In-Ga-Zn oxide (amorphous, 4:1:1 metal atomic ratio), In atom (bonded to 5 O; to 6 O without the defect; 2.49 Å from the defect) at an O vacancy holding two H (charge 0; as two H on metals; the missing O was bonded to 2 In, 1 Ga and 1 Zn; nearest metals Ga at 2.0 Å, In at 2.4 Å, Zn at 2.4 Å, In at 2.5 Å and In at 3.2 Å); r²SCAN (remark: such values missed their lab check, which had only other elements; a learned potential made the glass); ¹¹⁵In quadrupole coupling C_Q (eQV_zz/h) 257 MHz; η (EFG) 0.47
adsorbate-free amorphous Al2O3, reaction Hf(MeCp)2Me(OMe) → Hf(MeCp)2(OMe)* + Me* (Hf(MeCp)2Me(OMe) = methoxo(methyl)bis(methylcyclopentadienyl)hafnium), 1.11 nm² cell; optB88-vdW//r2SCAN+rVV10 (remark: not checked against measurements; one patch of a glass that a learned potential made); reaction energy before product desorption, relative to the separated reactants -2.94 eV
Si2Cl6 adsorbed on fluorinated monoclinic ZrO2(-111), with 18.0 F per nm², coverage 0.75 per nm², intact; r2SCAN+rVV10 (remark: the surface is metastable, as it has a lower form); total Bader charge summed over the adsorbate atoms, net of nuclear charge 0.04 e; shift in the local vacuum level above the surface upon adsorption -0.17 eV
aluminium nitride, Si atom occupying a N lattice site, charge 0, spin 1/2, about C1 symmetry, nucleus: Al with 3 N at 1.85 to 1.89 Å and 1 Si at 2.26 Å, 2.26 Å from the atom with the most spin; r2SCAN on HSE06 geometries (remark: the isotropic part lacks core polarization); isotropic ²⁷Al HFCC 88.5 MHz; ²⁷Al dipolar hyperfine coupling b (A_∥ = a_iso + 2b) 15.8 MHz
reactant complex of the gas-phase ligand exchange Ru(C2H5)Cp(CO)2 + AlH3 → RuHCp(CO)2 + AlH2(C2H5), singlet; PBE0-D3(BJ)//ωB97X-D3(BJ) (remark: not checked against measurements); H_rel (298 K, separated reactants as zero) -39.5 kJ/mol
Heusler InTiCu2, r2SCAN structure; HSE06 + Boltzmann transport with a constant mean free path (remark: the same calculation in r2SCAN missed its lab check); ordinary R_H at 295 K (low-field limit, negative if electron-like) -2.14 ×10⁻¹⁰ m³/C
the gas-phase reaction Al(C2H5)Cl2 → AlCl2 + C2H5; optB88-vdW//PBE0-D3(BJ) (remark: not checked against measurements); ΔH_rxn at 298 K 301.6 kJ/mol
isolated neutral Cd–Te atom pair, lowest electronic state found, relative to the separate atoms; scalar-relativistic r2SCAN (remark: not checked against measurements); interatomic potential at 2.4 Å -0.664 eV; interatomic potential at 2.6 Å -0.740 eV
reaction of water with Ge(GeH3)2F-H (a cluster model for germanium) that breaks the Ge-H bond in aqueous solution, 3 further explicit waters, in pure water, associative path; r2SCAN-D4/SMD//B3LYP-D4 (remark: this method missed its lab check; no saddle was found, so a constrained structure stands in for it); ΔG_TS1 relative to the sum of the isolated reactants (Ge–O bond making, T = 25 °C) 25.1 kJ/mol
Ti-decorated Σ13 [001](510) symmetrical tilt boundary in fcc copper, substituting for Cu, 1.02 solute atoms per nm²; LDA + Landauer transport (remark: the same calculation in r2SCAN missed its lab check on pure metals' clean boundaries; what a magnetic solute adds depends strongly on the functional; the functionals differ on the solute's moment; may not be converged; its magnetic state is unsure); spin-up specific resistance 0.491 fΩ m²; spin-resolved specific resistance (spin down) 0.491 fΩ m²
gaseous CBrI3, name: bromotriiodomethane; binary-encounter-Bethe (BEB) theory on Hartree-Fock orbitals with an ωB97M-V threshold (remark: not checked against measurements); maximum of the total ionization cross section σ_ion(E) for electron collisions 20.8 Å²; electron energy at which the ionization cross section peaks 58 eV
the reaction SiFI2* → SiFI* + I* on Si-terminated C49-TiSi2(021) (axes a < c < b); optB88-vdW//rev-vdW-DF2 (remark: the same calculation in rev-vdW-DF2 missed its lab check; no saddle, as the path falls straight to the products); maximum energy along the proposed reaction path, relative to the adsorbed reactant 0.12 eV